r²SCAN gives tetragonal AgCa2In7 [P-4m2] a principal EFG component V_zz at the Ca site of 1.01 ×10²¹ V/m², an asymmetry parameter η of the Ca EFG tensor of 0.70, a magnitude of C_Q(Ca) of 0.998 MHz, a highest ν_NQR(Ca) of 0.203 MHz, a principal EFG component V_zz at the Ag site of -4.24 ×10²¹ V/m² and an asymmetry parameter η of the Ag EFG tensor of 0.00.
r2SCAN+rVV10 predicts that SrLa3Y2Te6 [C2/m] has a principal EFG component V_zz at the Sr site of 0.82 ×10²¹ V/m², an asymmetry parameter η of the Sr EFG tensor of 0.25, a magnitude of C_Q(Sr) of 6.01 MHz, a highest ν_NQR(Sr) of 0.997 MHz, a principal EFG component V_zz at the Y site of -0.67 ×10²¹ V/m² and an asymmetry parameter η of the Y EFG tensor of 0.06.
r²SCAN predicts that orthorhombic CuGaMnZn [Pmmm] has a principal EFG component V_zz at the Mn site of -0.54 ×10²¹ V/m², an asymmetry parameter η of the Mn EFG tensor of 0.42, a magnitude of C_Q(Mn) of 4.28 MHz, a highest ν_NQR(Mn) of 1.24 MHz, a principal EFG component V_zz at the Cu site of 1.57 ×10²¹ V/m² and an asymmetry parameter η of the Cu EFG tensor of 0.63.
r2SCAN+rVV10 predicts that monoclinic FITeTl4 [P21/m] has a principal EFG component V_zz at the F site of -1.83 ×10²¹ V/m² and an asymmetry parameter η of the F EFG tensor of 0.27.
r²SCAN gives orthorhombic LiP5 [Pna21] a principal EFG component V_zz at the Li site of 0.139 ×10²¹ V/m², an asymmetry parameter η of the Li EFG tensor of 0.64, a magnitude of C_Q(Li) of 0.134 MHz and a highest ν_NQR(Li) of 0.071 MHz.
r²SCAN gives tetragonal CaGe2N4Zn [I-4] a principal EFG component V_zz at the Ca site of 4.39 ×10²¹ V/m², an asymmetry parameter η of the Ca EFG tensor of 0.00, a magnitude of C_Q(Ca) of 4.33 MHz, a highest ν_NQR(Ca) of 0.928 MHz, a principal EFG component V_zz at the Zn site of 7.88 ×10²¹ V/m² and an asymmetry parameter η of the Zn EFG tensor of 0.00.
r²SCAN gives monoclinic C3S3Ti2V4 [C2/c] a principal EFG component V_zz at the Ti site of -0.29 ×10²¹ V/m², an asymmetry parameter η of the Ti EFG tensor of 0.21, a magnitude of C_Q(Ti) of 1.73 MHz and a highest ν_NQR(Ti) of 0.368 MHz.
r²SCAN predicts that trigonal Cu2GeS3 [P31m] has a principal EFG component V_zz at the Ge site of -6.98 ×10²¹ V/m², an asymmetry parameter η of the Ge EFG tensor of 0.00, a magnitude of C_Q(Ge) of 33.1 MHz and a highest ν_NQR(Ge) of 5.52 MHz.